Computed values

Task: estimate the PET-OMAD-S (machine-learned potential) result for HgPbSn2Te4 (No. 10).
Answer: B0 44 GPa